Computed values

TiTa2NbC4 (I-4m2) was studied in r²SCAN, where its average volume per atom equals 10.9 A^3/atom.
Sc4HfZr3Ir4Co4 (P-43m) was studied in PET-OMat-S (machine-learned potential), where its average volume per atom equals 16.8 A^3/atom.
Within MACE-MPA-0 (machine-learned potential), ScTaO4 (scandium orthotantalate) (Pnc2) is found to have an average volume per atom of 12.0 A^3/atom.
Within MACE-MPA-0 (machine-learned potential), LaNi2In (Pmma) is found to have an average volume per atom of 19.6 A^3/atom.
Cd3Zn2SeTe4 (Cm) was studied in PBEsol, where its average volume per atom equals 30.4 A^3/atom.
Zr8C4N (R-3m) was studied in HSE06, where its average volume per atom equals 15.6 A^3/atom.
RbNa2ReO4 (I-4) was studied in LDA, where its average volume per atom equals 15.7 A^3/atom.
Cr3Co (Pm-3n) was studied in r²SCAN, where its average volume per atom equals 11.1 A^3/atom.
Within PBEsol, SnCd4SeTe4 (Fmmm) is found to have an average volume per atom of 26.8 A^3/atom.
Within PET-OMAD-S (machine-learned potential), Ba6Mg5Ag (Cmmm) is found to have an average volume per atom of 37.9 A^3/atom.
Within r²SCAN, Ta8Rh2GaSn (P422) is found to have an average volume per atom of 17.6 A^3/atom.
Within MACE-MPA-0 (machine-learned potential), Sc5RhAg4 (P4/mmm) is found to have an average volume per atom of 19.6 A^3/atom.
Within MN15, AgInTeSe (I212121) is found to have an average volume per atom of 30.4 A^3/atom.
Within HSE06, IrNiCuAg4 (Cm) is found to have an average volume per atom of 15.2 A^3/atom.
Within PET-OMAD-S (machine-learned potential), Ca2RhAl (R3m) is found to have an average volume per atom of 28.4 A^3/atom.
MgSn3PbSe5 (Cm) was studied in SevenNet-l3i5 (machine-learned potential), where its average volume per atom equals 27.1 A^3/atom.
Ga6N3PAs2 (P31m) was studied in PET-OMAD-S (machine-learned potential), where its average volume per atom equals 16.2 A^3/atom.
AgCuGa2Se4 (I-4) was studied in r²SCAN, where its average volume per atom equals 23.3 A^3/atom.
KNa2LaI6 (R3) was studied in r²SCAN, where its average volume per atom equals 43.6 A^3/atom.
Y2CoIn2 (C2/m) was studied in PET-OMat-S (machine-learned potential), where its average volume per atom equals 23.8 A^3/atom.
LiTiSi2O6 (C2/c) was studied in PBEsol, where its average volume per atom equals 10.5 A^3/atom.
Ca2SiGeO6 (Fm-3m) was studied in PBEsol, where its average volume per atom equals 9.7 A^3/atom.
Zn2SiGeP4 (Pm) was studied in r²SCAN, where its average volume per atom equals 19.6 A^3/atom.
Sr6AgPt (R-3) was studied in MACE-MPA-0 (machine-learned potential), where its average volume per atom equals 44.9 A^3/atom.